First-principles data

formula	system	functional	remark	log10 k<sub>ads</sub>→TS (k in s⁻¹) at 800 °C	log10 k<sub>ads</sub>→TS (k in s⁻¹) at 1000 °C
H-covered Si(001)-(2×1) with unrebonded SB step edges, apart from the reacting sites	reaction SiHCl3(g) → SiCl3* + H* (dissociative adsorption) at two neighbouring atoms of a step's edge (bare Si and bare Si), 4.73 nm² simulation cell	transition-state theory on r2SCAN+rVV10	this method missed its lab check on barriers; a spin crossing wasn't calculated; its electronic state is in doubt	10.3	10.6